DFT results

Crystal	Symmetry	Theory	Remark	Result
(120) NiCuO3 surface	Cmmm, No. 65	r2SCAN meta-GGA	perhaps lowered by a distortion	surface energy 1.25 J m-2
Au4Bi2S	Cmcm	r2SCAN+rVV10	-	E_f 0.01 eV/atom
NbO2F	R3m	r2SCAN meta-GGA	-	E_f -2.81 eV/atom
Ti2ON2	Iba2, No. 45	r2SCANh	-	net magnetization 0.00 μ_B/atom